Computed values

At the r²SCAN level, diffusion of interstitial He in Ti (P6<sub>3</sub>/mmc, no. 194) (highest-energy transition state of (001) in-plane migration, He neighboring 3 Ti) shows a He Bader charge of -0.21 e and a Bader atomic volume of helium of 4.7 Å^3.